tetragonal IrPdSi2 (P4/mmm)
functional: GGA-PBEsol
K0: 214 GPa

rhombohedral CdInAlO4 (R3m)
functional: GGA-PBEsol
K0: 162 GPa

hexagonal TaW2CN2 (P-6m2)
functional: GGA-PBEsol
K0: 394 GPa

L12 ScRh3
functional: PET-OMAD-S (machine-learned potential)
K0: 190 GPa